With DFT (r2SCAN), we obtain for α-quartz SiO2 (space group P3121) (temperature: 600) a lattice thermal conductivity along the most conductive direction at 600 K (BTE, r2SCAN) of 4.53 W m⁻¹ K⁻¹, an isotopically pure average lattice thermal conductivity at 600 K (r2SCAN, BTE) of 3.43 W m⁻¹ K⁻¹, a proportion of heat-carrying phonon scattering due to four-phonon interactions in an r2SCAN BTE calculation at 600 K of 35.0 %, a phonon MFP at 50% of cumulative κ_L at 600 K from the Boltzmann transport equation with r2SCAN of 2.5 nm, a lattice contribution to the thermal conductivity along a at 600 K (Boltzmann transport, r2SCAN functional) of 2.86 W m⁻¹ K⁻¹ and a component of the lattice thermal conductivity tensor along b at 600 K (DFT-r2SCAN, BTE) of 2.86 W m⁻¹ K⁻¹.